Simulation summary

We ran HSEsol on a complex of aluminum incorporated on the silicon sublattice and a hydrogen interstitial in α-quartz SiO2 (P3221) (in its lowest form at each charge) (remark: the supercell may bias an open shell's anisotropy; not checked against measurements) and found that its strain derivative of the defect formation energy, dE_f/dε, for biaxial tension in the (001) plane, q = +1, E_F at the VBM is -58 meV/%, its dE_f/dε for uniaxial stress ∥ [100] (ε > 0 in tension, q = +1, E_F = E_VBM, min. over orientations) is -52 meV/% and its maximum strain derivative of the defect formation energy over orientations, uniaxial tension along [100], charge state +1, Fermi level at the VBM is 8 meV/%. We ran DFT-r2SCAN on a complex of fluorine incorporated on the oxygen sublattice and zirconium incorporated on the lanthanum sublattice in A-type La2O3 (in its lowest form at each charge) (remark: the supercell may bias an open shell's anisotropy; not checked against measurements) and found that its strain derivative of the defect formation energy, dE_f/dε, for biaxial tension in the (001) plane, q = +1, E_F at the VBM is 62 meV/%, its dE_f/dε for uniaxial stress ∥ [100] (ε > 0 in tension, q = +1, E_F = E_VBM, min. over orientations) is -31 meV/% and its maximum strain derivative of the defect formation energy over orientations, uniaxial tension along [100], charge state +1, Fermi level at the VBM is 41 meV/%. When C on N's site next to Mg on Si's site in β-Si3N4 (P63/m) (in its lowest form at each charge) is calculated with DFT-r2SCAN (remark: the pair may not be bound; the supercell may bias an open shell's anisotropy; not checked against measurements), the strain derivative of the defect formation energy, dE_f/dε, for biaxial tension in the (001) plane, q = -2, E_F at the VBM is -263 meV/%, the dE_f/dε for uniaxial stress ∥ [100] (ε > 0 in tension, q = -2, E_F = E_VBM, min. over orientations) is -117 meV/% and the maximum strain derivative of the defect formation energy over orientations, uniaxial tension along [100], charge state -2, Fermi level at the VBM is -38 meV/%. We ran DFT-HSE06 on a complex of carbon incorporated on the oxygen sublattice and tin incorporated on the indium sublattice in bixbyite In2O3 (Ia-3) (in its lowest form at each charge) (remark: the pair may not be bound; the supercell may bias an open shell's anisotropy; not checked against measurements) and found that its minimum dE_f/dε over defect orientations for biaxial tensile strain in the (001) plane, q = +2, E_F at the VBM is -133 meV/%, its max. slope of formation energy vs. (001) biaxial tensile strain across orientational variants of the defect, q = +2, E_F = VBM is 56 meV/%, its dE_f/dε for uniaxial stress ∥ [110] (ε > 0 in tension, q = +2, E_F = E_VBM, min. over orientations) is -93 meV/% and its maximum strain derivative of the defect formation energy over orientations, uniaxial tension along [110], charge state +2, Fermi level at the VBM is 71 meV/%. When a complex of zinc incorporated on the aluminum sublattice and zinc incorporated on the aluminum sublattice in alpha-Al2O3 (R-3c) (in its lowest form at each charge) is calculated with DD-r2SCAN (remark: the supercell may bias an open shell's anisotropy; not checked against measurements), the strain derivative of the defect formation energy, dE_f/dε, for biaxial tension in the (001) plane, q = -1, E_F at the VBM is -411 meV/%, the dE_f/dε for uniaxial stress ∥ [100] (ε > 0 in tension, q = -1, E_F = E_VBM, min. over orientations) is -165 meV/% and the maximum strain derivative of the defect formation energy over orientations, uniaxial tension along [100], charge state -1, Fermi level at the VBM is -130 meV/%. When Al on Si's site next to a vacancy of N in Si2N2O (Cmc21) (in its lowest form at each charge) is calculated with DFT-HSE06 (remark: the supercell may bias an open shell's anisotropy; not checked against measurements), the strain derivative of the defect formation energy, dE_f/dε, for biaxial tension in the (001) plane, q = -1, E_F at the VBM is -11 meV/% and the formation energy strain slope, uniaxial tension ∥ [100], q = -1, E_F − E_VBM = 0 is -53 meV/%. We ran DD-r2SCAN on C on O's site next to In on Hf's site in monoclinic HfO2 (P21/c) (in its lowest form at each charge) (remark: the supercell may bias an open shell's anisotropy; not checked against measurements) and found that its dE_f/dε for biaxial strain in the (001) plane, tension positive, q = 0 is -100 meV/% and its strain coefficient of the formation energy for uniaxial stress along [100], tension positive, charge state q = 0 is -85 meV/%. We ran DFT-r2SCAN on a complex of fluorine incorporated on the oxygen sublattice and hafnium incorporated on the yttrium sublattice in bixbyite Y2O3 (in its lowest form at each charge) (remark: the supercell may bias an open shell's anisotropy; not checked against measurements) and found that its minimum dE_f/dε over defect orientations for biaxial tensile strain in the (001) plane, q = -1, E_F at the VBM is -50 meV/%, its max. slope of formation energy vs. (001) biaxial tensile strain across orientational variants of the defect, q = -1, E_F = VBM is -10 meV/%, its dE_f/dε for uniaxial stress ∥ [110] (ε > 0 in tension, q = -1, E_F = E_VBM, min. over orientations) is -44 meV/% and its maximum strain derivative of the defect formation energy over orientations, uniaxial tension along [110], charge state -1, Fermi level at the VBM is 30 meV/%. When a complex of yttrium incorporated on the zirconium sublattice and a vacant oxygen site in ordered Hf0.5Zr0.5O2 (Pc) (an ordered alloy, in its lowest form at each charge) is calculated with DFT-r2SCAN (remark: the supercell may bias an open shell's anisotropy; not checked against measurements), the dE_f/dε for biaxial strain in the (001) plane, tension positive, q = 0 is -39 meV/% and the strain coefficient of the formation energy for uniaxial stress along [100], tension positive, charge state q = 0 is -7 meV/%. We ran DFT-r2SCAN on a complex of germanium incorporated on the zirconium sublattice and silicon incorporated on the zirconium sublattice in monoclinic ZrO2 (in its lowest form at each charge) (remark: the supercell may bias an open shell's anisotropy; not checked against measurements) and found that its strain derivative of the defect formation energy, dE_f/dε, for biaxial tension in the (001) plane, q = +1, E_F at the VBM is 198 meV/% and its formation energy strain slope, uniaxial tension ∥ [100], q = +1, E_F − E_VBM = 0 is 26 meV/%. We ran DFT-r2SCAN on Hf on Al's site next to a vacancy of O in rhombohedral LaAlO3 (R-3c) (in its lowest form at each charge) (remark: rough, as the host's stress is far from linear; the supercell may bias an open shell's anisotropy; not checked against measurements) and found that its strain derivative of the defect formation energy, dE_f/dε, for biaxial tension in the (001) plane, q = -1, E_F at the VBM is -252 meV/%, its dE_f/dε for uniaxial stress ∥ [100] (ε > 0 in tension, q = -1, E_F = E_VBM, min. over orientations) is -73 meV/% and its maximum strain derivative of the defect formation energy over orientations, uniaxial tension along [100], charge state -1, Fermi level at the VBM is -48 meV/%. When N on O's site next to interstitial H in cubic Sc2O3 (Ia-3) (in its lowest form at each charge) is calculated with DFT-HSE06 (remark: the pair may not be bound; the supercell may bias an open shell's anisotropy; not checked against measurements), the minimum dE_f/dε over defect orientations for biaxial tensile strain in the (001) plane, q = +3, E_F at the VBM is -213 meV/%, the max. slope of formation energy vs. (001) biaxial tensile strain across orientational variants of the defect, q = +3, E_F = VBM is -26 meV/%, the dE_f/dε for uniaxial stress ∥ [110] (ε > 0 in tension, q = +3, E_F = E_VBM, min. over orientations) is -100 meV/% and the maximum strain derivative of the defect formation energy over orientations, uniaxial tension along [110], charge state +3, Fermi level at the VBM is 19 meV/%.